monoclinic zirconium oxide (#14), As replacing Zr, charge 0, spin 1/2, about C1 symmetry, nucleus: Zr with 7 O at 2.04 to 2.27 Å, 3.68 Å from the atom with the most spin by DD-PBE0 on HSE06 geometries (remark: this charge is never the stable one; the isotropic part is numerically unsure by about 3 MHz; the isotropic part lacks core polarization) -> isotropic ⁹¹Zr hyperfine coupling a -6.71 MHz